PBEsol gives HfC in P63mc a volume of 14.2 Å³ per atom.